Y3AuZn2 (P4/mmm) by r²SCAN → lattice parameter a 3.577 Å, c lattice constant 10.66 Å, theoretical density 7.237 g/cm³, avg. NN distance rNN 3.076 Å, average bond length from Au to its 8 closest atoms 3.093 Å
PbSnSe2 (P-1), point defect As(Se) (next to 2 Pb and 4 Sn), 1 in 12 by GGA-PBEsol → lattice parameter a 4.244 Å, unit cell dimension b 7.298 Å, c lattice constant 11.24 Å, average distance from the dopant site to its 6 nearest neighbors 2.911 Å, relative variation of the volume per atom -0.910 %